First-principles data

Within a calculation of effective masses (r²SCAN on HSE06's structure, without spin-orbit coupling), tetragonal CNa₄O₄ [No. 121] is found to have a mean hole mass of 11.40 mₑ, a density-of-states mass of the electrons of 0.48 mₑ, an electron mass in the lightest direction of 0.48 mₑ, an electron mass in the heaviest direction of 0.51 mₑ, a density-of-states mass of the holes of 16.12 mₑ and a hole mass in the lightest direction of 7.27 mₑ.
cubic LiPdScSn [No. 216] was studied in r²SCAN+rVV10, averaged at 300 K, where its mean hole mass equals 0.37 mₑ.
Within a calculation of effective masses (r²SCAN on HSE06's structure, without spin-orbit coupling), cubic GePtS [No. 198] is found to have a mean hole mass of 0.36 mₑ, a density-of-states mass of the electrons of 5.79 mₑ, an electron mass in the lightest direction of 1.85 mₑ, an electron mass in the heaviest direction of 1.85 mₑ, an electrons' distance to the next band at their edge of 0.36 eV and a density-of-states mass of the holes of 2.04 mₑ.
Sn6SiO8 [F-43m] was studied in a calculation of effective masses (r²SCAN on HSE06's structure, without spin-orbit coupling), where its mean hole mass equals 1.48 mₑ, its density-of-states mass of the electrons equals 1.23 mₑ, its electron mass in the lightest direction equals 0.50 mₑ, its electron mass in the heaviest direction equals 0.50 mₑ, its electrons' distance to the next band at their edge equals 1.48 eV and its density-of-states mass of the holes equals 5.41 mₑ.
Within r²SCAN, averaged at 300 K, MnAgAs [P4/nmm] is found to have a mean hole mass of 1.12 mₑ.
orthorhombic Cd₃P₂S₂Sn [No. 26] was studied in r²SCAN+rVV10, averaged at 300 K, where its mean hole mass equals 0.53 mₑ.
Within r²SCAN+rVV10, averaged at 300 K, cubic BaPRb [No. 216] is found to have a mean hole mass of 1.64 mₑ.
Within r²SCAN, averaged at 300 K, rhombohedral P₂Se₆Zn₂ [No. 148] is found to have a mean hole mass of 0.75 mₑ.
hexagonal AsLiSr [No. 194] was studied in r²SCAN+rVV10, averaged at 300 K, where its mean hole mass equals 0.506 mₑ.
Within r²SCAN, averaged at 300 K, CuAuI2 [Pccm] is found to have a mean hole mass of 1.22 mₑ.
NaNbN2 [R-3m] was studied in r²SCAN+rVV10, averaged at 300 K, where its mean hole mass equals 0.40 mₑ.
Within r²SCAN, averaged at 300 K, monoclinic HfHgSe₄Tl₂ [No. 15] is found to have a mean hole mass of 0.31 mₑ.
Within r²SCAN+rVV10, averaged at 300 K, tetragonal AlCuP₄Sn₂ [No. 82] is found to have a mean hole mass of 0.40 mₑ.
Within a calculation of effective masses (r²SCAN on HSE06's structure, without spin-orbit coupling), monoclinic Cu₂Na₂S₄Zr [No. 12] is found to have a mean hole mass of 0.85 mₑ, a density-of-states mass of the electrons of 0.67 mₑ, an electron mass in the lightest direction of 0.31 mₑ, an electron mass in the heaviest direction of 2.76 mₑ, an electrons' distance to the next band at their edge of 1.58 eV and a density-of-states mass of the holes of 1.61 mₑ.
Within r²SCAN, averaged at 300 K, rhombohedral CaS₄Sb₂ [No. 166] is found to have a mean hole mass of 0.83 mₑ.
Rb2ZrBr6 [Fm-3m] was studied in r²SCAN+rVV10, averaged at 300 K, where its mean hole mass equals 1.48 mₑ.